DFT results

Calculations on a Ga atom (neighbours O at 1.82, 1.83, 1.83 and 1.86 Å; nearest metal Ga at 3.00 Å; 4.67 Å from the defect) at an O vacancy holding one H (charge 0; as H on metal; the missing O was bonded to 3 Ga; nearest metals Ga at 1.9 Å, Ga at 2.0 Å, Ga at 2.4 Å, Zn at 2.9 Å and Zn at 3.4 Å) in amorphous ternary oxide containing gallium and zinc in a mole ratio of 1 to 1 with LAK on r2SCAN geometries (remark: a learned potential made the glass; it may ionize in a larger cell; this form is never the stable one in HSE06) yield an atomic s spin population ρs in the PAW sphere of 0.005 electrons, a p-orbital spin population in the atom's PAW sphere of 0.003 electrons and a d-orbital spin population in the atom's PAW sphere of 0.001 electrons.

With LAK ΔSCF on r2SCAN geometries, we obtain for an O atom (neighbours Ga at 1.91 Å (which has 6 O), Ga at 1.98 Å (5 O), In at 2.05 Å (5 O), In at 2.55 Å (6 O); 2.38 Å from the defect) at an O vacancy holding one H (charge -1; as H on metal; the missing O was bonded to 2 In and 1 Ga; nearest metals Ga at 1.9 Å, In at 2.1 Å, In at 2.3 Å, In at 3.2 Å and Ga at 3.3 Å) in amorphous ternary oxide containing indium and gallium in a mole ratio of 2 to 1 (remark: not checked against measurements; a learned potential made the glass; metals trap two of the electrons, and in HSE06 such forms are almost never as stable as charge +1; without the cell's charged background, about 0.2 eV higher per unit of positive charge) an EB(O 1s) − ⟨EB(O 1s, defect-free film)⟩ of -0.14 eV.

With r2SCAN meta-GGA, we obtain for (111) cleavage with He occupying interstitial sites on the fracture plane in cubic rhodium (space group Fm-3m) (4.0 He atoms/nm² (1 per 4 primitive in-plane cells), charge-neutral supercell, cleavage plane between atomic layers 2.19 Å apart, He in the crystal prior to cleavage) (remark: r2SCAN probably overstates the clean faces' magnetism) a Bader charge on He of -0.09 e, a shortest helium-rhodium distance of 1.741 Å and an expansion perpendicular to the sheet of 0.27 Å.

With r2SCAN-D4//ωB97X-D3(BJ), we obtain for the ligand redistribution InF3(g) + BBr3(g) → InBrF2(g) + BBr2F(g) (remark: not checked against measurements) a heat of reaction ΔH at 298 K of -150.3 kJ mol⁻¹.